Computed values

CoAg4Sn [C2/m] by GAM → formation energy 0.16 eV/atom
intermetallic YPd₂Ga [P6₃/mmc], 9 GPa by DFT-HSE06 → density of states within about 0.2 eV of the Fermi level 0.435 states/eV per atom
ScInSe₂ (scandium indium selenide) [P6₃/mmc], -2% (0001) biaxial strain by DFT-PBEsol → lowest optical phonon at the zone centre (negative if imaginary) 41.75 cm⁻¹
In₅P₂As₂Sb [Cm], uniaxial strain ∥ [100]: +0.8% by DFT-r2SCAN → energy relative to the unstrained cell 0.522 meV/atom, uniaxial stress, positive in tension 0.732 GPa